At the rev-vdW-DF2 level, the reaction TiCl2* + H* → TiCl* + HCl* on Al-terminated Al3Ti(110) shows a Ti–Cl distance in the transition state, breaking bond of 3.89 angstrom, a chlorine-hydrogen distance in the activated complex (bond being formed) of 1.32 angstrom, an imaginary frequency of the transition state (magnitude, rigid slab) of 29 cm⁻¹, a q_Bader(ads) at the TS of 0.34 e and a zero-point vibrational energy correction to the forward reaction barrier of -0.02 eV.